First-principles data

Br6 Cd1 Cs1 Sc1 in P312, #149, neutral Br vacancy defect, relative to the pure elements, supercell of 27 atoms
functional: MS2
remark: doubtful: it includes the strain energy of another functional's geometry
defect formation enthalpy ΔHf: 3.32 eV

Pd5 S1 Sc1 in P4/mmm, #123, neutral interstitial Sc, relative to the pure elements, supercell of 28 atoms
functional: optB88-vdW
remark: doubtful: it includes the strain energy of another functional's geometry
defect formation enthalpy ΔHf: -0.41 eV